Simulation summary

At the DFT-HSE06 level, C on O's site in monoclinic HfO2 (P21/c) (charge +3, spin 1/2, on the O site with 3 Hf at a mean 2.08 Å, about C1 symmetry, nucleus: O with 4 Hf at 2.07 to 2.30 Å, 4.16 Å from the atom with the most spin) shows a ¹⁷O HFC principal value A_ii (lowest in magnitude) of -4.01 MHz, an intermediate-magnitude principal value of the ¹⁷O hyperfine tensor of -4.10 MHz, a ¹⁷O A-tensor eigenvalue of largest magnitude of -10.3 MHz and a core-polarization contribution to the ¹⁷O isotropic hyperfine coupling constant of 1.53 MHz.

At the DFT-HSE06 level, the H–Sn complex (H_i–Sn_Si) in low quartz (silica) (charge 0, spin 1/2, about C1 symmetry, nucleus: O with 1 Si at 1.59 Å and 1 Sn at 1.94 Å, 1.94 Å from the atom with the most spin) shows a ¹⁷O HFC principal value A_ii (lowest in magnitude) of -76.6 MHz, an intermediate-magnitude principal value of the ¹⁷O hyperfine tensor of -76.8 MHz, a ¹⁷O A-tensor eigenvalue of largest magnitude of -132 MHz and a core-polarization contribution to the ¹⁷O isotropic hyperfine coupling constant of 13.5 MHz.